Calculated properties

1. stannite Ag2CdSnS4: r2SCAN meta-GGA cell volume per atom 25 A^3/atom
2. ordered Sn0.5Si0.5PbO4 (space group P2/m): vdW-DF3-opt2 cell volume per atom 12 A^3/atom
3. MgMnSn (space group P4/nmm): AM05 cell volume per atom 19 A^3/atom
4. MoReS3Te (space group P3m1): HSE06+D3(BJ) cell volume per atom 18 A^3/atom
5. Ga4NAs3 (space group Amm2): PBEsol+D3(BJ) cell volume per atom 19 A^3/atom
6. Be5Se2Te3 (space group I-4m2), at 12 GPa: DFT-LDA cell volume per atom 17 A^3/atom
7. Ga2Al5P4Bi3 (space group R3m): PET-MAD-S 1.6 (machine-learned potential) cell volume per atom 25 A^3/atom
8. ordered Cd0.75Zn0.25Te (space group Pm): PET-OMAD-S+D3(BJ) (machine-learned potential) cell volume per atom 31 A^3/atom
9. NbV3C4 (space group Pmm2): DFT (PBEsol) cell volume per atom 12 A^3/atom
10. Ba2Ca2BiTe2Br (space group I4/mmm): r2SCAN meta-GGA cell volume per atom 39 A^3/atom
11. Ba2Ni3 (space group P-3m1): DFT (PBEsol) cell volume per atom 27 A^3/atom
12. BaMg4Ga2Al (space group P4/mmm): HSE06 hybrid DFT cell volume per atom 25 A^3/atom